Computed values

orthorhombic CrCo<sub>2</sub> (Cmcm) | HSE06 | calculated E<sub>gap</sub> 0.0 eV
rhombohedral Cr<sub>2</sub>RhN (R3m), (11-20)-oriented surface, d<sub>slab</sub> = 5.4 Å | r2SCAN (remark: doubtful) | E<sub>surf</sub> 2.6 J m⁻²
cubic Hf<sub>3</sub>ZrTi<sub>4</sub>Mn<sub>4</sub>Ru<sub>4</sub> (P-43m) | PBEsol | energy of mixing ΔE<sub>mix</sub> (reference states: ZrTiMnRu and HfTiMnRu, both in space group F-43m) 0.209 meV per atom | Hill-averaged shear modulus G<sub>H</sub> 84.30 GPa | Hill-averaged Young's modulus 221.5 GPa | maximum zone-centre vibrational frequency of the computational cell 283.3 1/cm | ν (Hill average) 0.314 | longitudinal wave speed c<sub>L</sub> in a polycrystal 5.530 km s⁻¹
hexagonal Y<sub>3</sub>Ir<sub>2</sub>AgIn<sub>3</sub> (P-62m) | PBEsol | formation enthalpy -0.6 eV per atom
cubic Mn<sub>2</sub>IrAl (F-43m), (110)-oriented surface, d<sub>slab</sub> = 6.2 Å | PBEsol | total magnetic moment per atom 1.5 Bohr magnetons per atom
tetragonal Sr<sub>2</sub>Cu<sub>2</sub>SSeF<sub>2</sub> (P4mm), neutral antisite sulfur on the copper sublattice, 32-atom cell, μ<sub>i</sub> = μ<sub>i</sub>(pure element) | r2SCAN | E<sub>form</sub> 1.7 eV
rhombohedral Sc<sub>2</sub>GeSe<sub>4</sub> (R3m), neutral scandium monovacancy (site 1 of 2), 28-atom cell, μ<sub>i</sub> = μ<sub>i</sub>(pure element) | rVV10 | E<sub>form</sub> 5.1 eV
Ca<sub>8</sub>Mg<sub>2</sub>Rh, film, in (001) orientation,, with a thickness of about 13 Å, orientation given in the ordered crystal's own axes | TASK | density of states within about 0.2 eV of the Fermi energy 0.798 states/eV per atom
rhombohedral K<sub>3</sub>LaBr<sub>6</sub> (R-3) | SOGGA (remark: doubtful: it includes the strain energy of another functional's geometry) | formation enthalpy -1.9 eV per atom
SrCaNI (R3m), Sc substituting for Ca, 1 in 7 | HSE06 | calculated maximum gap around the Fermi energy 3.045 eV | calculated highest occupied to lowest unoccupied eigenvalue gap 0.000 eV
trigonal Ru<sub>3</sub>Rh<sub>4</sub>Co<sub>7</sub> (P3m1) | PBEsol | K<sub>0</sub> 268 GPa
Y<sub>2</sub>Zn<sub>2</sub>Al, film, in (100) orientation,, roughly 10 angstroms thick, using the ordered phase's crystallographic axes, outermost yttrium atoms replaced by gadolinium | r2SCAN | density of states within about 0.2 eV of the Fermi energy 0.727 states/eV per atom | spin polarisation of the electronic states near the Fermi level -5.15 % | maximum site-projected spin moment 7.389 Bohr magnetons
SnGe (Pmma), (001) surface, 6.2 Å film, hydrogen-capped | PBEsol | surface energy referenced to the bulk and molecular H<sub>2</sub> 0.767 J m⁻²
PtCu5 (P2/m) | r2SCAN | calculated E<sub>gap</sub> 0.0 eV
Sr<sub>2</sub>IrO<sub>3</sub>, film, in (100) orientation,, roughly 7 angstroms thick, using the ordered phase's crystallographic axes, outermost iridium atoms replaced by rhodium | PBEsol | density of states within about 0.2 eV of the Fermi energy 0.385 states/eV per atom | spin polarisation of the electronic states near the Fermi level 15.80 % | maximum site-projected spin moment 0.057 Bohr magnetons
tetragonal Na<sub>4</sub>SnSe<sub>4</sub> (P-42<sub>1</sub>c), (101)-oriented surface, d<sub>slab</sub> = 10.8 Å | LDA | E<sub>vac</sub> − E<sub>CBM</sub> 3.0 eV
tetragonal Nb<sub>4</sub>W<sub>5</sub> (I4/mmm), (100)-oriented surface, d<sub>slab</sub> = 19.2 Å | LDA | density of states within about 0.2 eV of the Fermi energy 0.747 states/eV per atom
monoclinic In<sub>2</sub>V<sub>2</sub>O<sub>7</sub> (C2/m) | PBEsol | calculated maximum gap around the Fermi energy 2.111 eV | calculated highest occupied to lowest unoccupied eigenvalue gap 0.144 eV
Rb3BAs2 (C2/c), Ga substituting for B, 25% Ga | GW (G0W0 from PBEsol) (remark: doubtful: differences from other cells or methods may come from unequal k-meshes, smearings or other settings) | calculated maximum gap around the Fermi energy 2.138 eV | calculated highest occupied to lowest unoccupied eigenvalue gap 2.138 eV
triclinic Na<sub>4</sub>MoN<sub>2</sub>O<sub>2</sub> (P-1), neutral oxygen monovacancy (4-fold site), 36-atom cell, μ<sub>i</sub> = μ<sub>i</sub>(pure element) | PBEsol | E<sub>form</sub> 4.8 eV
tetragonal TiV<sub>5</sub>Mn<sub>4</sub> (P4/mmm), (110)-oriented surface, d<sub>slab</sub> = 8.1 Å | PBEsol | E<sub>surf</sub> 3.1 J m⁻²
monoclinic Mg<sub>2</sub>Ge<sub>2</sub>Se<sub>3</sub>Te<sub>3</sub> (Cm) | WC | calculated E<sub>gap</sub> 0.0 eV
Hf2CN (R3m), neutral N vacancy, 28-atom cell, from the pure elements | HSE06 (remark: doubtful: it includes the strain energy of another functional's geometry) | E<sub>form</sub> 4.3 eV
monoclinic lanthanum yttrium oxide (C2/m) | MS-PBEl | hole effective mass (harmonic mean over directions) 1.995 mₑ
tetragonal TiNi<sub>2</sub>Ga (P4/mmm) | HSE12s | density of states within about 0.4 eV of the Fermi energy 0.469 states/eV per atom
rhombohedral Na<sub>2</sub>Li<sub>2</sub>SrP<sub>2</sub> (R-3m), (11-20)-oriented surface, d<sub>slab</sub> = 6.6 Å | rev-vdW-DF2 (remark: doubtful: it includes the strain energy of another functional's geometry) | E<sub>surf</sub> 0.8 J m⁻²
Ba<sub>2</sub>Zn, film, in (110) orientation,, thickness t ≈ 12 Å | HSE06 | calculated E<sub>gap</sub> 0.0 eV
tetragonal Ca<sub>3</sub>ZnTa<sub>4</sub>N<sub>4</sub>O<sub>8</sub> (P-42m) | r2SCAN (remark: doubtful: the cell and its end members may not have kept one structure) | energy of mixing ΔE<sub>mix</sub> (reference states: CaTaNO<sub>2</sub> and ZnTaNO<sub>2</sub>, both in space group I4/mcm) 3.569 meV per atom
Fe2Al3 (I4/mmm) | TPSS | density of states within about 0.4 eV of the Fermi energy 0.891 states/eV per atom | spin polarisation of the electronic states near the Fermi level -13.53 % | maximum site-projected spin moment 0.113 Bohr magnetons
trigonal CsK<sub>2</sub>Br<sub>3</sub> (P-3m1), neutral bromine monovacancy (next to 3 Cs and 3 K), cell size N<sub>atoms</sub> = 24 | AM05 (remark: doubtful: the moment doesn't fit the electron count, so bands are partly filled on this k-mesh) | calculated maximum gap around the Fermi energy 3.635 eV | calculated highest occupied to lowest unoccupied eigenvalue gap 0.000 eV
SrSi2-type barium disilicide, arsenic-for-silicon substitution, 1-in-16 replacement | MACE-MPA-0+D3(BJ) (machine-learned potential) | substitutional energy -0.4 eV
monoclinic Cs<sub>4</sub>AgAuBi<sub>2</sub> (C2/m) | PBEsol+D3 | mean atomic volume 39 Å3/atom